| crystal | functional | remark | energy of substitutional Ta relative to the lowest-energy Ta configuration there [eV] | ΔE(Ta_Mo–V_Mo) vs. the lowest-energy Ta configuration there [eV] |
|---|---|---|---|---|
| Ta impurity diffusion in bulk bcc-Mo | GGA-PBEsol | the same calculation in r2SCAN missed its lab check | 0.00 | 2.98 |